Calculated properties

alpha-FeSi2, -0.8% equibiaxial strain in (001) by r²SCAN => density of electronic states g(E) within roughly 0.2 eV on either side of the Fermi level 0.368 states/eV per atom, ⟨vF⟩ 2.711 10⁵ m/s, E(ε) − E(0) 2.038 meV/atom, mean in-plane stress σ∥ (positive = tensile) -3.430 GPa
AsAuS2 [Cm], lattice fixed to that of AuPS2 by LDA => density of electronic states g(E) within roughly 0.2 eV on either side of the Fermi level 0.116 states/eV per atom, ⟨vF⟩ 4.090 10⁵ m/s